Computed values

As₂Se₃ (arsenic triselenide) in C2/m
functional: LDA
lowest zone-center optical phonon frequency (negative if imaginary): 56.86 1/cm